With r2SCAN on r2SCAN+rVV10 geometries, we obtain for a surface Co atom (bonded to 9 Co, and to Cl of the adsorbate; 0.1 Å above the adsorbate-free surface's top heavy atom; one of 4 alike) beside intact adsorbed WCl5 on clean Co(0001) (1.19 nm⁻² coverage) a Co Bader charge (ground state) of 0.12 e, a QTAIM charge of Co in the presence of the core hole, including the hole's charge of 0.00 e, a m_spin at the Co site (ground state) of 1.84 μB and a m_spin at the Co site (core hole present) of 0.50 μB.